Calculated properties

1. orthorhombic ordered Ge₀.₃₇₅Si₀.₆₂₅ [Cmm2], neutral Si antisite on the Ge site (SiGe) (next to 1 Ge and 3 Si), Ge-rich limit, 32-atom supercell: SCAN (remark: doubtful: it includes the strain energy of another functional's geometry) defect formation energy -0.06 eV
2. trigonal tantalum molybdenum nitride TaMoN₂ (101̄0) surface [P3̄m1], 9.9 Å slab: LDA mean distance to the nearest neighbour 2.117 Å, distance between the film's outermost nuclei 8.647 Å, shortest distance between two atoms 2.075 Å
3. tetragonal NbCo₂Al intermetallic [P4/mmm]: GGA-PBEsol density of states within about 0.2 eV of the Fermi level 0.740 states/eV per atom, mean Fermi velocity 3.804 10⁵ m/s
4. hexagonal SrLa intermetallic [P6̄m2], (112̄0)-oriented surface, 11.6 Å slab: GGA-PBEsol mean distance to the nearest neighbour 3.517 Å, distance between the film's outermost nuclei 10.48 Å, shortest distance between two atoms 3.193 Å